Relaxed structures from a DFT study of Sn at the coincidence interface of Mo(110) with β-Si3N4(0001)

They can include metastable forms and reference structures, such as a clean host or a free molecule. Learned potentials proposed many of the starting structures, and made any amorphous part.

A slab (Mo90N64Si48Sn), relaxed in r2SCAN with the first 43 atoms held:
203
Lattice="0 7.7175 0 -13.6428 0 0 0 0 36.51" pbc="T T F"
N -2.222 1.028 15.489
N -11.529 1.501 15.456
N -6.637 1.457 15.515
Si -1.19 2.458 15.539
N -9.056 4.964 15.523
N -4.761 5.199 15.489
N -13.46 5.405 15.544
Si -8.401 1.648 15.637
Si -4.013 3.615 15.604
N -2.261 3.849 15.639
Si -1.586 5.47 15.646
Si -10.848 7.625 15.613
Si -7.99 6.339 15.655
N -9.079 0.025 15.752
Si -12.052 2.371 16.849
Si -2.784 0.249 16.934
Si -5.623 1.343 16.92
N -0.108 2.521 16.851
Si -5.175 6.053 16.932
N -4.514 7.683 16.855
N -8.998 2.539 17.006
N -4.45 2.666 16.996
N -11.335 4.028 17.02
Si -9.538 4.213 17.011
Si -12.49 5.491 16.966
N -6.906 6.341 17.044
N -11.491 6.929 17.059
N -2.11 6.243 17.164
Mo -10.009 7.399 18.808
Mo -0.08 2.378 18.908
Mo -10.734 2.497 18.911
Mo -8.019 2.453 18.875
Mo -2.741 2.455 18.899
Mo -0.84 5.131 18.929
Mo -3.559 5.167 18.913
Mo -12.633 7.645 18.93
Mo -7.268 7.608 18.887
Mo -5.392 2.706 18.978
Mo -6.336 5.132 18.998
Mo -1.684 7.586 19.049
Mo -4.545 7.692 19.109
Mo -11.815 4.852 19.179
Mo -9.018 5.067 19.243
Sn -0.356 1.054 5.542
N -2.318 4.3 6.645
N -9.146 0.06 6.726
Si -0.745 3.479 6.834
N -1.819 7.669 6.756
N -11.78 1.338 6.893
N -6.639 1.459 6.893
N -9.162 4.963 6.918
N -4.942 5.321 6.862
Si -8.216 1.493 7.148
Si -3.937 4.091 7.113
N -0.019 5.148 7.064
Si -1.585 5.941 7.087
Si -10.837 0.042 7.17
Si -8.299 6.29 7.169
N -4.551 0.071 8.218
Si -5.575 1.495 8.209
Si -5.32 6.174 8.237
Si -2.778 0.082 8.28
Si -12.156 2.271 8.29
N -4.413 2.869 8.263
N -11.406 3.866 8.251
Si -9.652 4.086 8.268
Si -12.485 5.247 8.34
N -8.954 2.443 8.355
N -0.238 2.626 8.351
N -7.104 6.409 8.377
N -11.377 6.668 8.366
N -2.269 6.198 8.633
N -2.252 1.008 9.704
N -6.58 1.527 9.743
Si -1.247 2.442 9.746
N -9.123 0.027 9.769
N -11.668 1.412 9.764
Si -8.348 1.645 9.823
Si -4.051 3.704 9.787
N -2.292 3.832 9.825
N -9.12 4.883 9.786
N -13.425 5.345 9.84
N -4.879 5.273 9.751
Si -8.076 6.306 9.844
Si -10.893 7.553 9.845
Si -1.565 5.415 9.925
N -4.564 0.013 11.183
Si -2.796 0.19 11.178
Si -5.604 1.439 11.189
Si -12.136 2.28 11.2
N -0.25 2.422 11.205
N -4.547 2.843 11.218
N -11.395 3.882 11.226
Si -9.635 4.069 11.233
Si -5.297 6.124 11.199
N -8.868 2.477 11.252
Si -12.438 5.302 11.263
N -7.071 6.315 11.259
N -2.05 6.315 11.325
N -11.367 6.711 11.277
N -2.289 1.032 12.631
N -11.608 1.443 12.637
N -6.601 1.465 12.644
Si -1.235 2.446 12.646
N -4.815 5.258 12.643
N -9.09 0.031 12.726
Si -8.36 1.637 12.705
Si -4.034 3.673 12.674
N -2.274 3.866 12.705
N -9.104 4.91 12.673
N -13.425 5.343 12.708
Si -1.559 5.473 12.75
Si -8.047 6.324 12.719
Si -10.848 7.573 12.712
N -4.565 0.002 14.105
Si -2.804 0.195 14.074
Si -5.61 1.427 14.083
Si -12.104 2.322 14.051
N -0.223 2.449 14.067
N -8.861 2.483 14.146
N -4.528 2.813 14.114
N -11.379 3.93 14.143
Si -9.604 4.087 14.127
Si -12.424 5.35 14.131
Si -5.282 6.103 14.09
N -7.043 6.314 14.151
N -2.076 6.311 14.181
N -11.357 6.755 14.165
Mo -11.742 1.157 21.085
Mo -9.005 1.201 21.11
Mo -1.759 3.775 21.105
Mo -13.569 6.317 21.148
Mo -6.295 1.24 21.183
Mo -3.563 1.245 21.162
Mo -0.848 1.193 21.208
Mo -12.669 3.71 21.193
Mo -7.19 3.77 21.232
Mo -4.475 3.813 21.184
Mo -10.841 6.346 21.19
Mo -2.662 6.338 21.179
Mo -8.094 6.413 21.231
Mo -5.404 6.36 21.187
Mo -9.903 3.725 21.252
Mo -13.574 2.464 23.394
Mo -10.841 2.467 23.404
Mo -8.108 2.479 23.422
Mo -5.374 2.492 23.407
Mo -2.657 2.497 23.402
Mo -0.837 5.05 23.394
Mo -11.76 5.054 23.41
Mo -9.03 5.063 23.431
Mo -6.3 5.058 23.419
Mo -3.566 5.066 23.401
Mo -12.656 7.617 23.407
Mo -9.944 7.635 23.399
Mo -7.206 7.642 23.4
Mo -4.474 7.639 23.413
Mo -1.749 7.631 23.392
Mo -11.756 1.194 25.629
Mo -9.025 1.199 25.642
Mo -6.295 1.204 25.641
Mo -3.563 1.202 25.63
Mo -0.838 1.199 25.624
Mo -12.663 3.768 25.632
Mo -9.936 3.768 25.634
Mo -7.204 3.773 25.643
Mo -4.475 3.776 25.641
Mo -1.746 3.77 25.627
Mo -13.575 6.342 25.63
Mo -10.845 6.344 25.643
Mo -8.117 6.348 25.645
Mo -2.655 6.344 25.633
Mo -5.384 6.353 25.639
Mo -13.574 2.483 27.871
Mo -10.846 2.486 27.879
Mo -8.119 2.485 27.88
Mo -5.384 2.484 27.879
Mo -2.656 2.483 27.873
Mo -11.757 5.056 27.874
Mo -9.025 5.06 27.883
Mo -6.296 5.057 27.88
Mo -3.567 5.056 27.875
Mo -0.839 5.056 27.875
Mo -12.666 7.63 27.875
Mo -9.939 7.63 27.878
Mo -7.207 7.632 27.881
Mo -4.478 7.628 27.877
Mo -1.75 7.629 27.874
Mo -11.76 1.198 30.003
Mo -9.029 1.2 30.006
Mo -6.297 1.196 30.003
Mo -3.565 1.199 30.005
Mo -0.841 1.199 30.004
Mo -12.664 3.771 30.005
Mo -9.94 3.769 30.005
Mo -7.205 3.771 30.004
Mo -4.473 3.771 30.003
Mo -1.746 3.771 29.999
Mo -13.576 6.342 30.002
Mo -10.847 6.345 30.007
Mo -8.12 6.341 30.005
Mo -5.387 6.343 30.004
Mo -2.658 6.344 30.002
